DFT results

crystal  symmetry  method  cell volume per atom [Å3/atom]
monoclinic C₃H₃BrN₂O₃  P2₁/m, no. 11  rVV10  11.7